Calculated properties

Formula & Space group & System & Theory & Remark & Result \\
\hline
gaseous AlH3(NH3) & - & name: amminetrihydridoaluminium & binary-encounter-Bethe (BEB) theory on Hartree-Fock orbitals with an ωB97M-V threshold & not checked against measurements & electron-impact ionization rate constant (Maxwellian EEDF, T$_e$ = 2 eV) 3.6e-16 m³/s; electron-impact ionization rate constant (Maxwellian EEDF, T$_e$ = 3 eV) 2.6e-15 m³/s; electron-impact ionization rate constant (Maxwellian EEDF, T$_e$ = 5 eV) 1.5e-14 m³/s; electron-impact ionization rate constant (Maxwellian EEDF, T$_e$ = 10 eV) 6.6e-14 m³/s \\
HfZrO4 & Pc & La on Zr's site, polar orthorhombic phase, Hf and Zr in alternate (001) planes, charge +2, spin 3/2, about C1 symmetry, nucleus: O with 1 Hf at 2.09 Å, 1 O at 2.09 Å, 1 Zr at 2.14 Å and 1 La at 2.32 Å, 5.2 Å from the atom with the most spin & PBEsol on HSE06 geometries & a lower, rearranged state exists; the ground state is unsure; the defect's images may have set the spin's place & ¹⁷O isotropic hyperfine coupling constant -12.5 MHz; ¹⁷O dipolar hyperfine coupling T (A∥ = a$_{iso}$ + 2T) -23.2 MHz; nuclear quadrupole coupling constant of ¹⁷O -6.72 MHz; spin-up minus spin-down electron count in the atom's Voronoi cell 0.442 electrons \\
the gas-phase reaction CH3CH2OH + Si(OH)3(Si(OH)3) → SiH(OH)3 + Si(OH)3(OCH2CH3) & - & second reactant: a molecular model of an oxygen vacancy, which is an Si-Si bond; surface modeled: silica & CCSD(T)//ωB97X-D3(BJ) & not checked against measurements & enthalpy of reaction at 298 K -144.8 kJ/mol \\
gas-phase reaction ZrCp(NH2)3 → ZrCp(NH2)2 + NH2 & - & - & a collision-limit estimate on r2SCAN-D4//PBE0-D3(BJ) & not checked against measurements & upper limit of log10 k∞ (k∞ in s⁻¹) at 200 °C -23.0; upper limit of log10 k∞ (k∞ in s⁻¹) at 300 °C -15.8; upper limit of log10 k∞ (k∞ in s⁻¹) at 400 °C -10.7 \\
reaction Ir(EtCp)(cod)* → Ir(EtCp)* + cod* on Ir(211) & - & cod: 1,5-cyclooctadiene & harmonic transition-state theory on rev-vdW-DF2 & this method missed its lab check on barriers; the barrier may be far too high, as the path may not begin at the reactant's lowest pose; the saddle is mainly another motion than the bond's breaking & decadic logarithm of the forward rate coefficient in s⁻¹ at 200 °C -25.2; decadic logarithm of the forward rate coefficient in s⁻¹ at 300 °C -18.1; decadic logarithm of the forward rate coefficient in s⁻¹ at 400 °C -13.1; log10 k$_b$ (s⁻¹ per site, unit coverages) at 300 °C -32.7; reactive sticking coefficient at 300 °C (log10) -0.2 \\
gas-phase dissociative electron attachment e⁻ + MoOCl(OiPr) → MoCl(OiPr)⁻ + O & - & - & r2SCAN-D4//ωB97X-D3(BJ) & not checked against measurements & thermochemical threshold at 0 K 5.43 eV \\
thermal ALD of NiAl on Al/Ni-terminated NiAl(110) from Ni(iPr-dad)2, then Al(C2H5)3 & - & doses: 10 Pa for 2 s then 100 Pa for 10 s, with 5 s purges, iPr-dad: 1,4-diisopropyl-1,4-diazabutadiene & a mean-field microkinetic model on optB88-vdW//rev-vdW-DF2 (worse than guessing on published processes) & this model missed its lab check; the model has no sink for the precursor's carbon, so any that stays limits growth; no growth of NiAl, with solid AlN favoured; that may be false, as this functional puts deposition too far uphill & net Al GPC at 100 °C 0.00 atoms/nm²; net Ni GPC at 100 °C 0.00 atoms/nm²; net Al GPC at 200 °C 0.00 atoms/nm²; net Ni GPC at 200 °C 0.00 atoms/nm² \\
gas-phase dissociative ionization e⁻ + TeH(SiMe3) → Te(SiMe3)⁺ + H + 2 e⁻ & - & - & B2GP-PLYP-D3(BJ)//ωB97X-D3(BJ) & not checked against measurements & thermochemical threshold at 0 K 10.53 eV \\
pair of neutral Cu and Sr atoms in vacuum & - & lowest electronic state found, relative to the separated-atom limit & scalar-relativistic ωB97M-V & not checked against measurements & E$_{int}$ at R = 1.2 Å 46.89 eV; E$_{int}$ at R = 1.3 Å 30.36 eV; E$_{int}$ at R = 1.4 Å 19.80 eV; E$_{int}$ at R = 1.5 Å 13.05 eV; E$_{int}$ at R = 1.6 Å 8.606 eV; E$_{int}$ at R = 1.8 Å 3.689 eV \\
gaseous LuI3 & - & name: lutetium triiodide & binary-encounter-Bethe (BEB) theory on Hartree-Fock orbitals with an ωB97M-V threshold & not checked against measurements; Hartree-Fock's electronic state may differ from DFT's & total electron-impact ionization cross section at 10 eV 0.0754 Å²; total electron-impact ionization cross section at 12 eV 1.78 Å²; total electron-impact ionization cross section at 15 eV 5.79 Å²; total electron-impact ionization cross section at 20 eV 10.7 Å²; total electron-impact ionization cross section at 30 eV 15.9 Å²; total electron-impact ionization cross section at 50 eV 18.7 Å² \\
gas-phase reaction MoO2Br2 + Si(OH)(NH2)3 → MoO2(OSi(NH2)3)Br + HBr & - & second reactant: a molecular model of a silanol on nitride; surface modeled: silicon nitride & r2SCAN-D4//ωB97X-D3(BJ) & not checked against measurements; the saddle lies below the separated products; another of the model's groups binds in the highest saddle, which may lie too low & enthalpy barrier at 298 K with respect to the free reactants on the singlet potential energy surface -16.0 kJ/mol \\
dissociative ionization of gaseous PHCl$_2$ into PHCl + Cl⁺ + 2 e⁻ by electron impact & - & - & B2GP-PLYP-D3(BJ)//ωB97X-D3(BJ) & not checked against measurements & thermochemical threshold at 0 K 16.12 eV \\
gas-phase dissociation Cu(acac)(SMe2) → Cu(SMe2) + acac & - & acac: acetylacetonato & PBE0-D3(BJ)//ωB97X-D3(BJ) & not checked against measurements & BDE(0 K) 4.06 eV \\
hydroxylated monoclinic HfO$_2$(-111) surface (2.3 terminal OH/nm², 2.3 bridging OH/nm²) & - & O atom (bonded to C, and to Hf of the surface) of intact adsorbed HCOOH, surface coverage 0.76 nm⁻² & HSE06 ΔSCF on r2SCAN+rVV10 geometries & its lab check passed, but had no case like this; at best metastable, as a reacted form is lower & O 1s core-level binding energy (CLBE, from the surface's pre-adsorption vacuum level, aligned to one measured peak) 537.85 eV; O 1s binding energy shift relative to the substrate peak 2.66 eV \\
the gas-phase reaction TeHEt → TeH + Et & - & - & a collision-limit estimate on ωB97M-V//PBE0-D3(BJ) & not checked against measurements; spin-orbit coupling is treated only roughly & upper limit of log10 k∞ (k∞ in s⁻¹) at 200 °C -5.0; upper limit of log10 k∞ (k∞ in s⁻¹) at 300 °C -1.0; upper limit of log10 k∞ (k∞ in s⁻¹) at 400 °C 1.7 \\
CuAl & C2/m, monoclinic & random substitution of copper by aluminum, Cu-site fraction 24%, overall site fraction 12.0/100 & PBEsol & - & rms displacement u$_{rms}$ of atoms from their lattice sites 0.20 Å; largest principal strain against the perfect crystal at equal volume (in any cell, uncertain by up to 2 points) 1.8 % \\